Calculated properties

1. intermetallic Pt$_{2}$Pd$_{5}$ (C2/m), +2% biaxial strain in (001), no Poisson relaxation: DFT (PBEsol) DOS within ~0.2 eV of E$_{F}$ 2.050 states/eV per atom, strain energy E$_{s}$ 17.02 meV/atom, mean in-plane stress (negative in compression) 8.743 GPa
2. La2Ir5PtCd (Cm), at 5 GPa: DFT (PBEsol) DOS within ~0.2 eV of E$_{F}$ 0.897 states/eV per atom
3. Mg3Pd2Zn (Cmmm), on the lattice of Mg3Au2Zn: DFT (LDA) DOS within ~0.2 eV of E$_{F}$ 0.323 states/eV per atom
4. intermetallic PtAuAg$_{2}$ (R$\bar{3}$m): AM05 DOS within ~0.2 eV of E$_{F}$ 0.345 states/eV per atom, Fermi-surface average of v$_{F}$ 9.538 10⁵ m/s